DFT results

GaAl3N4 in Pm, monoclinic was studied in HSE06 with spin-orbit coupling where it matters, averaged at 300 K, over all directions, where its mean hole mass in HSE06 equals 1.77 mₑ.

Within HSE06 with spin-orbit coupling where it matters, averaged at 300 K, over all directions, CdIn4As4Se in R3m is found to have a mean hole mass in HSE06 of 0.30 mₑ.

chalcopyrite ZnSnAs2 in I-42d, tetragonal was studied in HSE06 with spin-orbit coupling where it matters, averaged at 300 K, over all directions, where its mean hole mass in HSE06 equals 0.37 mₑ. In experiments on ZnSnAs2 (I-42d), the hole mass is 0.35 m_e.

GaAlP2 in P-4m2 was studied in HSE06 with spin-orbit coupling where it matters, averaged at 300 K, where its mean hole mass in HSE06 equals 0.58 mₑ.

CdSiAsP in I212121, orthorhombic was studied in HSE06 with spin-orbit coupling where it matters, averaged at 300 K, over all directions, where its mean hole mass in HSE06 equals 0.386 mₑ.

Within HSE06 with spin-orbit coupling where it matters, averaged at 300 K, over all directions, In3AsP2 in Cc, monoclinic is found to have a mean hole mass in HSE06 of 0.49 mₑ.

GaOF in Pmn21, orthorhombic was studied in HSE06 with spin-orbit coupling where it matters, averaged at 300 K, over all directions, where its mean hole mass in HSE06 equals 1.64 mₑ.

AgZn2O(BO3) in P21/c, monoclinic (carriers: holes) was studied in HSE06 with spin-orbit coupling where it matters, averaged at 300 K, over all directions, where its mean hole mass in HSE06 equals 2.79 mₑ.